Crystal; System; Theory; Remark; Result
CH adsorbate on the silicon-terminated (112) face of tetragonal-phase MoSi2; -; optB88-vdW//rev-vdW-DF2; "the same calculation in rev-vdW-DF2 missed its lab check; the surface itself rearranges"; E_f (vs. CH4(g), H2(g)) 0.78 eV
atomic H coadsorbed with Cp on Ru(0001) (Cp preadsorbed at 1.9 per nm²); 1.59 nm² cell; RPBE//rev-vdW-DF2; the same calculation in rev-vdW-DF2 missed its lab check on clean surfaces; formation energy E_f with respect to gaseous H2 -0.43 eV
SiHCl2_ads on iridium (111); -; r2SCAN+rVV10//rev-vdW-DF2; the same calculation in rev-vdW-DF2 missed its lab check; ΔE_f (vs. HCl(g), SiH4(g), H2(g)) -3.68 eV
fluorine substituting for oxygen in amorphous InGaZnO4 with a low density of 5.53 g/cm³; at an O site originally bonded to In at 2.13 Å, In at 2.16 Å, In at 2.22 Å, In at 2.34 Å, Fermi level at the conduction band minimum, against ½F2 and ½O2; HISS; "a learned potential made the glass; not checked against measurements; one site in one model; the ion has left its site, so it's more like an interstitial near a neutral vacancy; includes a lasting rearrangement of the glass"; E_f (q = -1) -0.67 eV
CH3N(C)CHCN(CH)CH3 adsorbed on Co(0001); -; r2SCAN+rVV10//rev-vdW-DF2; the same calculation in rev-vdW-DF2 missed its lab check; ΔE_f (vs. CH4(g), NH3(g), H2(g)) 8.44 eV
Si vacancy near the interface of SiO2 on 4H-SiC(11-20); 0.7 Å into the 4H-SiC from interface 2, at a site bonded to 3 C + 1 O, Fermi level at the VBM of 4H-SiC, against Si; HISS; "one site in one model; the defect moves or rebonds away from this site; not checked against measurements"; E_f (q = 0) 5.19 eV
Mo(cyclo[C(CH2)CHCHCHCHCH])(PhMe) adsorbed on Mo(110); -; optB88-vdW//rev-vdW-DF2; the same calculation in rev-vdW-DF2 missed its lab check; energy of formation from Mo(s), CH4(g) and H2(g) 10.56 eV
hydrogen interstitial near the heterointerface of an amorphous ZrO2 film on amorphous Al2O3; 2.2 Å into the amorphous Al2O3 from interface 1, bonded to 1 O at charge +1, bonded to 1 Al at charge -1, Fermi level at the VBM of amorphous ZrO2, against H2 molecules; r2SCAN; "one site in one model; not checked against measurements"; "E_f (q = +1) -2.93 eV; E_f (q = -1) 3.73 eV"
SiCl2CH3 adsorbed on Si-terminated IrSi(011) (axes b < a < c); -; r2SCAN+rVV10//rev-vdW-DF2; the same calculation in rev-vdW-DF2 missed its lab check; formation energy (gas-phase reference states: CH4, SiH4, HCl, H2) -3.36 eV
Me-amd adsorbed on Al-terminated RuAl(100); Me-amd: N,N'-dimethylacetamidinate; rev-vdW-DF2; this method missed its lab check; ΔE_f (vs. CH4(g), NH3(g), H2(g)) 2.09 eV
CH2CCHC adsorbed on the (010) surface of NiSi with mixed Ni/Si termination (lattice parameters b < a < c); -; optB88-vdW//rev-vdW-DF2; the same calculation in rev-vdW-DF2 missed its lab check; E_f (vs. CH4(g), H2(g)) 4.21 eV
CH3O adsorbed on Co/Si-terminated CoSi(100); -; rev-vdW-DF2; this method missed its lab check; ΔE_f (vs. CH4(g), H2O(g), H2(g)) 0.12 eV
CH3NCH adsorbed on the Si-terminated C54 TiSi2(111) surface; -; RPBE//rev-vdW-DF2; the same calculation in rev-vdW-DF2 missed its lab check; ΔE_f (vs. CH4(g), NH3(g), H2(g)) 2.93 eV
interstitial H near the interface of SiO2 on Si0.75Ge0.25(001) strained to Si; 0.4 Å into the amorphous SiO2 from interface 1, bonded to 1 Si at charge +1, bonded to 1 Si at charge -1, Fermi level at the VBM of Si0.75Ge0.25, against H2 molecules; HISS; "one site in one model; includes a wider rearrangement of the stack; not checked against measurements"; E_f (q = -1) 1.52 eV
O interstitial in amorphous Ga-Zn-O (Ga:Zn = 5:1); at a site where it rests at charge 0 as a peroxide ion, with O bonded to Ga at 1.87 Å, and O bonded to Ga at 1.87 Å, Ga at 2.11 Å, Fermi level at the conduction band minimum, against ½O2; HSE06 (relaxed in HSE06); "a learned potential made the glass; not checked against measurements, and a related check on crystals missed; one site in one model; includes a lasting rearrangement of the glass"; "E_f (q = -1) -0.20 eV; E_f (q = -2) -2.48 eV"
F_O in amorphous In-Ga-Zn-O (In:Ga:Zn = 1:3:6); at an O site originally bonded to Ga at 1.79 Å, Zn at 1.90 Å, Zn at 2.00 Å, Fermi level at the conduction band minimum, against ½F2 and ½O2; HSE06 (relaxed in HSE06); "a learned potential made the glass; not checked against measurements; one site in one model; a lower form of another sort isn't counted"; E_f (q = +1) -0.32 eV
hydrogen interstitial near the heterointerface of an amorphous HfO2 film on amorphous SiO2; 2.5 Å into the amorphous SiO2 from interface 2, bonded to 1 O at charge +1, bonded to 1 Si at charge -1, Fermi level at the VBM of amorphous HfO2, against H2 molecules; HSE06; "one site in one model; not converged with the cell's size; not checked against measurements"; E_f (q = -1) 3.98 eV
RhO(CH2CHCH2) adsorbed on Rh(211); -; r2SCAN+rVV10//rev-vdW-DF2; "the same calculation in rev-vdW-DF2 missed its lab check; the slab's lower magnetic state isn't used"; ΔE_form (ref. Rh(s), CH4(g), H2O(g), H2(g)) 2.00 eV
substitutional nitrogen impurity (N_O) in an amorphous oxide of In and Zn in the atomic ratio 2:1; at an O site originally bonded to In at 2.07 Å, In at 2.15 Å, In at 2.23 Å, In at 2.52 Å, Fermi level at the conduction band minimum, against ½N2 and ½O2; HISS; "a learned potential made the glass; not checked against measurements, and a related check on crystals missed; a single hole may be bound too weakly; one site in one model"; E_f (q = 0) 4.77 eV
interstitial hydrogen near the SiO2-on-Si0.5Ge0.5(001) interface, Si0.5Ge0.5 strained to Si; 8.4 Å into the Si0.5Ge0.5 from interface 1, bonded to 1 Ge + 1 Si at charge +1, bonded to 1 Si at charge -1, Fermi level at the VBM of Si0.5Ge0.5, against H2 molecules; r2SCAN; "one site in one model; not checked against measurements"; "E_f (q = +1) 1.49 eV; E_f (q = 0) 1.74 eV; E_f (q = -1) 1.57 eV"
CH3CC(ads) on NbSi2(10-12) with Si termination; -; rev-vdW-DF2; this method missed its lab check; E_f (vs. CH4(g), H2(g)) 2.57 eV
interstitial H near the interface of amorphous Al2O3 on amorphous SiO2; 5.1 Å into the amorphous SiO2 from interface 1, bonded to 1 O at charge +1, bonded to 1 Si at charge -1, Fermi level at the VBM of amorphous Al2O3, against H2 molecules; HSE06; "one site in one model; not checked against measurements"; E_f (q = 0) 2.27 eV
hydrogen interstitial near the heterointerface of an amorphous SiO2 film on amorphous InGaZnO4; 1.0 Å into the amorphous InGaZnO4 from interface 1, bonded to 1 O at charge +1, bonded to 2 Ga at charge -1, Fermi level at the VBM of amorphous InGaZnO4, against H2 molecules; HISS; "one site in one model; not checked against measurements"; "E_f (q = +1) -4.00 eV; E_f (q = 0) 2.57 eV; E_f (q = -1) 4.85 eV"
BHN(C(CH3)(NCH3))(CH3)(ads) on Ni(111); -; r2SCAN+rVV10//rev-vdW-DF2; the same calculation in rev-vdW-DF2 missed its lab check; formation energy (gas-phase reference states: BH3, NH3, CH4, H2) 1.61 eV